ZnCl2 (space group R-3m)
functional: r²SCAN
remark: doubtful
electron band mass: 0.38 m₀